Computed values

Calculations on neutral O at an interstitial site in rhombohedral ScIn$_{2}$AlN$_{4}$ [#166] (32-atom supercell, elemental reference states) with HSE06 (remark: doubtful: it includes the strain energy of another functional's geometry) yield a defect formation energy of 0.40 eV.
With WC, we obtain for the neutral Ga vacancy (site 3 of 3) in tetragonal Sr$_{2}$ZnGa$_{4}$Al$_{3}$ [#115] (30-atom supercell, elemental reference states) (remark: doubtful: it includes the strain energy of another functional's geometry) a defect formation energy of 1.74 eV.
With GGA-PBEsol, we obtain for the neutral Ga vacancy in tetragonal In$_{3}$Ga$_{2}$As$_{3}$Sb$_{2}$ [#119] (30-atom supercell, elemental reference states) a defect formation energy of 2.34 eV.
Calculations on a neutral Mg vacancy (site 1 of 3) in SrMg6Al2 [P4/mmm] (72-atom cell, from the pure elements) with r²SCAN+rVV10 yield a defect formation energy of 1.06 eV.